Simulation summary

When wurtzite Al0.75Sc0.25N with B on 12.5% of the cation sites (stress-free, one quasi-random Al30Sc12B6N48 cell, single domain) is calculated with DFT (PBEsol) (remark: not checked against measurements), the elastic constant C11 is 286 GPa, the elastic constant C12 is 140 GPa, the elastic constant C13 is 124 GPa, the elastic constant C33 is 204 GPa and the elastic constant C44 is 100 GPa. We ran harmonic transition-state theory on r²SCAN+rVV10//rev-vdW-DF2 on splitting of CHCHCCO* into co-products CHCHC* and CO* on the (10-15) face of ruthenium (remark: the same calculation in rev-vdW-DF2 missed its lab check on barriers) and found that its log10(k_f/s⁻¹) at 200 °C is 6.7, its log10(k_f/s⁻¹) at 300 °C is 8.0, its log10(k_f/s⁻¹) at 400 °C is 8.9 and its base-10 logarithm of the per-site reverse rate constant in s⁻¹ at 300 °C and unit coverages is -2.3. We ran r²SCAN with half a core hole on an O atom (neighbours Ga at 1.84 Å (which has 4 O), In at 2.08 Å (5 O), In at 2.13 Å (5 O)) in amorphous In-Ga-Zn-O (In:Ga:Zn = 10:1:1) (pristine structure from quench run 1, 1 eV line broadening, absolute energy scale set by the measured peak of ZnO) (remark: such values missed their lab check; a learned potential made the glass) and found that its oxygen K-edge photoabsorption onset (defined by σ reaching 0.25 Mb) is 531.58 eV, its O K-edge absorption centroid position in the 528–548 eV window is 538.75 eV, its 1st peak energy in O K-XANES (of 2 peaks) is 534.9 eV and its position of the 2nd of 2 oxygen K-edge absorption peaks is 539.9 eV. When the reaction CCC* → C2* + C* on Si-terminated MnP-type RhSi(011) (axes b < a < c) is calculated with RPBE//rev-vdW-DF2, the E_a from the adsorbed reactant is 2.21 eV. We ran r²SCAN+rVV10 on a C atom (bonded to 2 C and N) of intact adsorbed aniline on clean Si(100)-p(2×2) with buckled dimers (0.85 nm⁻² coverage) and found that its length of the shortest carbon–carbon bond is 1.34 Å, its d_max(C–C) is 1.50 Å, its d(C–N) is 1.47 Å and its Δz above the uppermost heavy atom of the adsorbate-free surface is 1.7 Å. We ran r2SCAN meta-GGA on Be_In at the In core of the 90° Shockley partial dislocation in cubic indium(III) phosphide [F-43m, no. 216] (Burgers vector 1/6⟨112⟩, line along ⟨110⟩, glide plane (111), core structure: glide set, with the double-period reconstruction, one defect per 16.7 Å of line) and found that its distance between beryllium and its closest atom in the bulk, charge -1 is 2.26 Å and its q_Löwdin(Be), bulk, defect charge -1 is 1.37 e. When HfCl4 on GaN(10-10) with each top-layer Ga capped by one F and each top-layer N by one H (molecularly adsorbed at 1.01 per nm²) is calculated with r²SCAN+rVV10 (remark: at best metastable, as a reacted form is lower in r2SCAN+rVV10), the energy cost of deforming the surface to its adsorbed geometry is 0.25 eV, the adsorbate preparation energy is 0.87 eV, the interaction energy between the distorted adsorbate and distorted surface is -2.80 eV, the nonlocal correlation contribution to the adsorption energy (dispersion) is -0.49 eV, the ΔZPE of adsorption is 0.02 eV and the highest normal-mode wavenumber of the adsorbate in the harmonic approximation is 386 cm^-1. We ran harmonic transition-state theory on RPBE//rev-vdW-DF2 on the dissociation of adsorbed SiH3OCH3 into adsorbed CH3O and SiH3 on the Si-terminated TaSi2(10-12) surface and found that its log10(k_f/s⁻¹) at 200 °C is 10.7, its log10(k_f/s⁻¹) at 300 °C is 11.0, its log10(k_f/s⁻¹) at 400 °C is 11.2, its base-10 logarithm of the per-site reverse rate constant in s⁻¹ at 300 °C and unit coverages is 8.1 and its log10 of the reaction probability per gas-surface collision at 300 °C is -4.7. When the reaction cyclo[CH(CH2CH3)CH2CH2CH2CH2]* → cyclo[C(CH2CH3)CH2CH2CH2CH2]* + H* on Co(0001) is calculated with rev-vdW-DF2 (remark: this method missed its lab check), the E_a from the adsorbed reactant is 1.11 eV and the transition-state energy relative to the gas-phase reactant is 0.40 eV. When K adatom on free-standing graphene with a tetravacancy (one C and its three nearest neighbours removed) is calculated with RPBE on r²SCAN+rVV10 geometries (remark: the same calculation in r2SCAN+rVV10 missed its lab check), the E_sheet + E_free atom − E_sheet+atom at the most stable site is 2.40 eV, the transition-state energy relative to the isolated atom, for passage through the sheet is 1.34 eV, the ΔE_min (ref. adatom on pristine sheet) is -1.51 eV and the ΔE_TS for passing through the sheet (ref. adatom on pristine sheet) is 2.22 eV. When the surface step C2H5* + O* → CH3CH* + OH* on the (110) face of molybdenum is calculated with harmonic transition-state theory on r²SCAN+rVV10//rev-vdW-DF2 (remark: the same calculation in rev-vdW-DF2 missed its lab check on barriers), the log₁₀(k_1/s⁻¹), forward step, per site with θ = 1 for each adsorbed reactant, T = 200 °C is -0.8, the log₁₀(k_1/s⁻¹), forward step, per site with θ = 1 for each adsorbed reactant, T = 300 °C is 1.6, the log₁₀(k_1/s⁻¹), forward step, per site with θ = 1 for each adsorbed reactant, T = 400 °C is 3.3 and the base-10 logarithm of the per-site reverse rate constant in s⁻¹ at 300 °C and unit coverages is 8.1. When the reaction Al(acac)(CH3)* → Al(acac)* + CH3* on Al-terminated θ-CuAl2(001) (acac: acetylacetonate) is calculated with rev-vdW-DF2 (remark: this method puts whole depositions too far uphill; the surface itself rearranges), the energy change of the surface reaction, each species adsorbed on its own is 0.79 eV. When Mn on C's site in C [Fd-3m] (charge -1) is calculated with PBEsol (partly with r²SCAN force constants) + T-matrix (remark: not checked against measurements; from a small supercell, whose images affect the defect strongly), the resonance frequency for phonon scattering is 8.3 THz. When an O atom (bonded to 2 In and 1 Ga; 3.93 Å from the defect) at interstitial H (charge -1; as a hydroxyl; nearest metals In at 2.8 Å, In at 2.8 Å, In at 2.9 Å, In at 3.0 Å and In at 3.1 Å) in amorphous In-Ga-Zn-O (In:Ga:Zn = 2:1:1) is calculated with r2SCAN meta-GGA (remark: not checked against measurements; a learned potential made the glass; it may ionize in a larger cell; metals trap two of the electrons, and in HSE06 such forms are almost never as stable as charge +1; includes a lasting rearrangement of the glass; without the cell's charged background, about 0.2 eV higher per unit of positive charge; with the core hole its sign may differ), the O 1s binding energy shift in the initial-state approximation, relative to the O mean in the pristine film is -0.35 eV and the initial-state O 1s core-level binding energy shift relative to the same atom in the defect-free structure is -0.30 eV. When the second intermediate in the aqueous cleavage of the Al-O bond of Al(OH)2(H2O)-OSi(OH)3 (a cluster model of a silicate of Al) by HF (3 further explicit waters, etchant at 1 mol/L, a path on which the metal first binds the new group; at this point: with the bond whole and a new group other than water on the metal) is calculated with ωB97M-V/SMD//B3LYP-D4, the Al-O Wiberg bond order (bond to the leaving group) is 0.34, the net atomic charge of the aluminum centre from intrinsic atomic orbitals is 1.54 e, the leaving-oxygen IAO charge is -0.87 e and the Wiberg bond order of the new Al–F bond is 0.53. We ran rev-vdW-DF2 on an adlayer of CHC on Si-terminated C54-TiSi2(111) (1.36 nm² cell) (remark: the surface itself rearranges; a forced packing, past saturation) and found that its surface work function at 12.5 adsorbates/nm² is 3.36 eV and its mean net charge per adsorbate from Bader analysis, coverage 12.5 per nm² is -1.59 e. When the etch step *AlF + *F → AlF2(g) (the Al is an adatom, and takes F from the terrace) on RuAl(110) with 1.0 F per nm² on its terrace (surface unit cell of 1.00 nm²) is calculated with rev-vdW-DF2//r²SCAN+rVV10 (remark: not checked against measurements; its electronic state is in doubt; r2SCAN+rVV10's magnetism here may be an artefact), the reaction energy to the adsorbed products, before desorption is -0.46 eV. When tetragonal HfNi2Si2 [I4/mmm, no. 139] is calculated with DFT (PBEsol) (remark: not checked against measurements), the ρλ along the a axis at constant λ is 11.7 ×10⁻¹⁶ Ω m², the ρλ along the c axis at constant λ is 7.14 ×10⁻¹⁶ Ω m² and the direction-averaged ρ₀λ product (constant mean free path approximation) is 9.63 ×10⁻¹⁶ Ω m². When the gas-phase reaction GaCl2(iPr-amd) → GaCl2 + iPr-amd (iPr-amd: N,N'-diisopropylacetamidinato) is calculated with ωB97M(2)//PBE0-D3(BJ) (remark: not checked against measurements), the reaction enthalpy for bond cleavage at 298 K is 426.7 kJ/mol. We ran transition-state theory on optB88-vdW//r²SCAN+rVV10 on the reaction Hf(NMe2)4 → C8H23HfN4* + H* (by C-H scission; Hf(NMe2)4 = tetrakis(dimethylamido)hafnium) at a full inhibitor layer of trimethoxy(propyl)silane (bound by Si(nPr)(OMe)3 → SiC6H15O3* + ½ H2; 1.8 per nm²), less one molecule per cell, on clean (111) surface of platinum (1.67 nm² supercell, gas pressure 10 Pa) (remark: not checked against measurements; assumes that the H is carried off; with estimated vibrations) and found that its log10 of the net turnover frequency in s⁻¹ at 150 °C, neglecting competing reactions is 1.9, its log10 of the net turnover frequency in s⁻¹ at 250 °C, neglecting competing reactions is 3.8 and its log10 of the net turnover frequency in s⁻¹ at 350 °C, neglecting competing reactions is 4.0. When one hydrogen atom introduced into the amorphous MoN structure (one cell, deepest site, neighbors: Mo (1.84 Å), Mo (1.94 Å), Mo (2.24 Å), ZPE excluded) is calculated with RPBE on rescaled r²SCAN geometries (remark: not checked against measurements; a learned potential made the glass), the solution energy per atom at the energetically most favourable site, relative to H2(g) is -0.07 eV. When a Zn atom (bonded to 4 O; 3.70 Å from the defect) at an O vacancy (charge +2; the missing O was bonded to 1 In, 1 Ga and 1 Zn; nearest metals Ga at 2.1 Å, In at 2.5 Å, Zn at 2.5 Å, In at 3.3 Å and Ga at 3.4 Å) in underdense amorphous InGaZnO4 of density 4.75 g/cm³ is calculated with HSE06 on r²SCAN geometries (remark: such values missed their lab check; a learned potential made the glass), the ⁶⁷Zn quadrupolar coupling constant C_Q is -17.7 MHz. When CF_ads on iridium (111) is calculated with r²SCAN+rVV10//rev-vdW-DF2 (remark: the same calculation in rev-vdW-DF2 missed its lab check), the formation energy referenced to gas-phase CH4, HF and H2 is 1.06 eV. When the reaction HfCp(NMe2)3 → C11H22HfN3* + H* (by C-H scission; HfCp(NMe2)3 = (cyclopentadienyl)tris(dimethylamido)hafnium) at a full inhibitor layer of benzenethiol (bound by PhSH → C6H5S* + ½ H2; 5.4 per nm²) on clean (111) surface of copper (1.48 nm² surface unit cell) is calculated with optB88-vdW//r²SCAN+rVV10 (remark: not checked against measurements; a surface atom is drawn up, over an unknown barrier; from a constrained structure, not a true saddle; its electronic state is in doubt), the apparent barrier (transition state vs. separated reactants) is 2.55 eV, the transition-state energy relative to the adsorbed state is 3.45 eV and the ΔE‡ shift of the TS level by the inhibitor (inhibited − uninhibited, best site on each) is 3.09 eV. We ran RPBE//rev-vdW-DF2 on SiCl2 on Si-terminated tetragonal MoSi2(112) with 7.3 preadsorbed N atoms per nm² (1.24 nm² surface supercell) (remark: the same calculation in rev-vdW-DF2 missed its lab check on clean surfaces; the surface itself rearranges; the layer has a lower arrangement that the search missed; may include a further rebuilding of the surface) and found that its adsorption energy, with more negative values meaning stronger binding is -1.15 eV and its change in adsorption energy relative to the clean surface (positive = weaker binding) is 0.27 eV. We ran r²SCAN+rVV10//rev-vdW-DF2 on Si2H6(ads) on PtSi(011) (b < a < c setting) with outermost Si layer (remark: the same calculation in rev-vdW-DF2 missed its lab check on binding energies) and found that its adsorption free energy in the harmonic approximation at 200 °C and 10 Pa is 0.70 eV, its adsorption free energy in the harmonic approximation at 300 °C and 10 Pa is 0.90 eV and its adsorption free energy in the harmonic approximation at 400 °C and 10 Pa is 1.11 eV. We ran harmonic transition-state theory on r²SCAN+rVV10//rev-vdW-DF2 on the reaction CH3C(CH2)C(CH3)CH3* → dmbd* + H* on Ru/Si-terminated CsCl-type RuSi(110) (dmbd: 2,3-dimethylbutadiene) (remark: the same calculation in rev-vdW-DF2 missed its lab check on barriers) and found that its log10(k_f/s⁻¹) at 200 °C is 7.0, its log10(k_f/s⁻¹) at 300 °C is 8.1, its log10(k_f/s⁻¹) at 400 °C is 8.9 and its base-10 logarithm of the per-site reverse rate constant in s⁻¹ at 300 °C and unit coverages is 7.0. When the reaction La-O + H2O → La-OH + H-O of one molecule with one La-O bond in LaAlO3 (amorphous) (at one typical 2.5 Å bond of the attacked LaO8 unit, leaving-group O attached to 1 Al and 3 La, its other bonds at 92°, 98° and 104° to this one) is calculated with transition-state theory on r²SCAN+rVV10 (remark: not checked against measurements; a learned potential made the glass; other bonds change too; may be several orders of magnitude too high; the search is unsure in glasses with a metal; includes the molecule's move from another atom, where it may react more easily; rough, as the saddle's unstable mode wasn't resolved; the attacked bond doesn't fully break; a higher saddle may lie on the way; no tunnelling or back reaction), the log10 of the rate constant in s⁻¹ from the pre-reaction complex at 25 °C is -2.2. When a Hf atom (in Cl3Hf; bonded to 3 Cl, and to 4 N of the surface) of the adsorbed product of the step N-H* + HfCl4 → N-HfCl3* + HCl on Si3N4(0001) (β phase, NH2: 6.0 nm⁻², NH: 6.0 nm⁻²) (0.67 nm⁻² coverage) is calculated with HSE06 ΔSCF on r²SCAN+rVV10 geometries (remark: not checked against measurements; the product may have lower forms; less sure, as electrons probably drifted into a level that the hole pulls down; less sure for a transition metal in a compound), the E_B(Hf 4f7/2) − E_B(Hf 4f7/2 of Hf bonded to 4 Cl in gas-phase HfCl4) is -3.90 eV. We ran r²SCAN-D4/SMD//B3LYP-D4 with 12 explicit outer waters on the aqueous ligand substitution [MoF2(OH)2(H2O)2] + HF → [MoF3(OH)(H2O)2] + H2O (remark: not checked against measurements, and ωB97M-V/SMD's mean absolute error on binding constants is 1.8 log units) and found that its log_10 K (25 °C) is 2.5. We ran DFT (PBEsol) on a 3-atom Au cluster on hydroxylated α-Al2O3(0001), with 15.3 bridging OH per nm² (lowest-energy isomer identified, without surface reaction) (remark: the same calculation in r2SCAN+rVV10 missed its lab check) and found that its energy gain per atom on clustering of isolated adatoms (positive if clustering is favorable) is 1.11 eV, its single-atom removal energy, referenced to an isolated adatom on the surface is 0.90 eV, its energy per metal atom referenced to the bulk phase of the metal is 1.77 eV and its average binding energy per atom of the supported cluster, free-atom reference (positive = bound) is 1.96 eV. We ran B2GP-PLYP-D3(BJ)//ωB97X-D3(BJ) on the gas-phase dissociation C2HF5 → C2F5 + H (parent molecule: pentafluoroethane) (remark: not checked against measurements) and found that its BDE at 0 K is 4.29 eV.